DFT results

Cu8Ga [I4/mmm], +1% uniaxial strain along [001]
functional: GFN1-xTB (tight binding)
energy relative to the unstrained cell: 0.090 meV/atom
uniaxial stress, positive in tension: 0.378 GPa